SnSi2 (No. 141) by DFT (PBEsol) -> formation energy per atom 0.14 eV atom⁻¹
InGa3AsPSb2 (No. 8) by SCAN (remark: doubtful: it includes the strain energy of another functional's geometry) -> formation energy per atom -0.23 eV atom⁻¹